Computed values

Task: estimate the harmonic transition-state theory on rev-vdW-DF2 result for Si2H6* → 2 SiH3* on Cl-precovered, Si-terminated NiSi2(111) (9.5 Cl nm⁻²) (1.15 nm² of surface per periodic cell) (remark: this method missed its lab check on clean surfaces' barriers; the surface itself rearranges; the layer rearranges into a higher form than its reference, and a lower one may exist; no saddle, and the path may rise further).
Answer: log10(k_1/s⁻¹), forward step, T = 200 °C -23.8, log10(k_1/s⁻¹), forward step, T = 300 °C -17.4, log10(k_1/s⁻¹), forward step, T = 400 °C -12.8, base-10 logarithm of the per-site reverse rate constant in s⁻¹ at 300 °C and unit coverages -6.0 and log10 of the reactive sticking coefficient at 300 °C, neglecting site blocking by the layer -30.1

Q: What does r2SCAN+rVV10 give for ZrO2 in the tetragonal P42/nmc structure with Ba replacing 6.25% of the cations, charge-balanced by vacancies on 3.12% of the O sites (on a (111) polar-phase template at +2% epitaxial strain, in its own energetically favored orientation, one Zr30Ba2O62 quasirandom configuration) (remark: this method missed its lab check; the polar phase is strongly distorted; the tetragonal cell is distorted, and is tetragonal only on average)?
A: The total energy difference with respect to the Pca2_1 ferroelectric film is -12.6 meV per formula unit.

Task: estimate the r2SCAN molecular dynamics result for the recoil ejection of OSiF2(OH) from the surface of α-cristobalite SiO2(101) with 4.9 F per nm², then modified (added HF: 3.7 per nm²) (kick along the outward normal to the group OSiF2(OH) as a whole, which has 1 O-Si bond to the surface and whose O lies 2.60 Å below the highest atom, 1.63 nm² cell at 0 K) (remark: not checked against measurements).
Answer: est. post-escape outward K.E. of OSiF2(OH) (recoil energy 12.48 eV) 0.16 eV

Task: estimate the hybrid DFT (HSE06) result for free-standing BiOCl monolayer with an Au adatom (remark: the defect holds the carrier little better than the perfect sheet does; such values missed their lab check).
Answer: (2+/+) double donor level above the valence band -0.11 eV, (2+/+) double donor level below the conduction band 3.88 eV and ε(+2/+1) vs. vacuum -8.28 eV

Task: estimate the DFT (r2SCAN) result for an O atom (bonded to 2 Ga and 2 Zn at 1.86 to 2.14 Å) in amorphous Ga-Zn-O with Ga:Zn = 1:1 (quenched, defect-free, sample ID 4) (remark: such values missed their lab check; a learned potential made the glass).
Answer: ¹⁷O quadrupole coupling constant (C_Q) -2.24 MHz and quadrupolar asymmetry 0.69

Task: estimate the r2SCAN on HSE06 geometries result for magnesium incorporated on the germanium sublattice in alpha-quartz GeO2 (charge -1, spin 1/2, about C2 symmetry, nucleus: Ge with 4 O at 1.73 to 1.74 Å, 4.43 Å from the atom with the most spin, mean of 2 alike).
Answer: germanium-73 quadrupole coupling constant (QCC) 8.71 MHz and local spin population from Voronoi analysis 0.000 electrons

Q: What does rev-vdW-DF2 give for the reaction Al(CH3)2Cl* → Al(CH3)Cl* + CH3* on Al/Sc-terminated Al3Sc(111) precovered with 2.5 Me-amd per nm² (2.03 nm² cell, Me-amd: N,N'-dimethylacetamidinate) (remark: the layer rearranges into a higher form than its reference, and a lower one may exist)?
A: The Al–C distance in the transition state, breaking bond is 2.57 Å, the TS imaginary mode frequency with a frozen slab (absolute value) is 144 1/cm, the net Bader charge of the adsorbate at the transition state is -1.20 e and the change in forward activation energy on including zero-point energy is -0.01 eV.

Task: estimate the ωB97M-V//ωB97X-D3(BJ) result for the homogeneous gas-phase protolytic reaction between Pt(CH2CHCH2)2 and CH3SH producing Pt(CH2CHCH2)(CH3S) and CH3CHCH2 (remark: this method missed its lab check on transition metals' reaction enthalpies).
Answer: Δ_rH(298 K) -1.6 kJ/mol, Gibbs free energy of reaction at 100 °C and 1 bar -14.5 kJ/mol, Gibbs free energy of reaction at 200 °C and 1 bar -16.8 kJ/mol, Gibbs free energy of reaction at 300 °C and 1 bar -19.0 kJ/mol and Gibbs free energy of reaction at 400 °C and 1 bar -20.9 kJ/mol